DFT results

formula & symmetry & method & N(E) within ~0.4 eV of E$_F$ [states/eV per atom] \\
\hline
Ca8PdAu5 & I-4 & rSCAN & 0.499 \\